Simulation summary

| compound | space group | case | functional | remark | result | experiment |
|---|---|---|---|---|---|---|
| α-MnS | Fm-3m | on the lattice of MnSe | GGA-PBE | - | density of states within about 0.2 eV of the Fermi energy 0.303 states/eV per atom; Fermi velocity averaged over the Fermi surface 3.468 10⁵ m/s; spin polarization near EF 24.05 %; maximum local spin moment 4.387 Bohr magnetons | unstrained MnS (α, Fm-3m): ordered moment 5 μB (for Mn, 4.2 K) |
| SiPb | I-4m2 | - | RPBE | - | density of states within about 0.2 eV of the Fermi energy 0.462 states/eV per atom; Fermi velocity averaged over the Fermi surface 11.87 10⁵ m/s | - |
| TiMoRhCo | Pmmm | at 7.5 gigapascals | r2SCAN meta-GGA | - | density of states within about 0.2 eV of the Fermi energy 1.052 states/eV per atom; Fermi velocity averaged over the Fermi surface 3.966 10⁵ m/s | - |
| AlB2-type CaGa2 | P6/mmm | - | DFT-LDA | doubtful: it relaxed to a cell whose proportions differ from the given one's by over 8% | density of states within about 0.2 eV of the Fermi energy 0.421 states/eV per atom; Fermi velocity averaged over the Fermi surface 7.310 10⁵ m/s | - |